Q: What does r²SCAN give for Y₂SrSe₄ (Pnma, #62)?
A: The shear modulus is 28 GPa and the Young's modulus is 72 GPa.

Task: estimate the an optimally tuned hybrid (PBE-based, with a spin-orbit correction) result for PbS (Cmcm, #63).
Answer: calculated excess of the least direct gap over the band gap, by the optimally tuned hybrid 0.00 eV

Task: estimate the r²SCAN result for Ga9As8N (P1).
Answer: binding energy of a hydrogen-like donor 2.7 meV, orbital radius of a hydrogen-like donor 178.3 Å and static permittivity that screens a point charge 15.1

Q: What does PBEsol give for the N interstitial (Nᵢ) in Zr₆As₂O (C2/m, #12)?
A: The binding energy of one added N atom is 4.19 eV, the volume that one added N atom takes up is 0.8 Å³ and the change of the cell's net moment with one N atom added is 0.00 μB.

Task: estimate the r²SCAN result for Sc11Ga20CrO48 (P1) (remark: the magnetic order is undecided).
Answer: magnetic moment 0.04 μB per atom

Q: What does r2SCAN+rVV10 give for Ag2CdGeTe4 (I-4)?
A: The density is 5.96 g/cm³, the energy above competing phases is 4 meV/atom and the cohesive energy is 2.87 eV/atom.

Task: estimate the r2SCAN+U+rVV10 result for MnCs₃Cl₆ (I4/mmm, #139).
Answer: density 3.18 g/cm³ and energy above competing phases 77 meV/atom

Q: What does r²SCAN give for PbBaO₂ (C2/c, #15)?
A: The volume is 20.0 Å³ per atom.

Q: What does r²SCAN give for RhBaGe₃ (I4mm, #107)?
A: The formation energy is -0.59 eV per atom.

Q: What does r2SCAN+rVV10 give for ErEuTe₂ (R3̄m, #166)?
A: The bulk modulus is 55 GPa.

Task: estimate the HSE06 result for InCdSbTe (R3m, #160).
Answer: calculated least direct gap 0.82 eV

Q: What does r²SCAN give for ThSiTe (I4/mmm, #139)?
A: The magnetic moment is 0.00 μB per atom.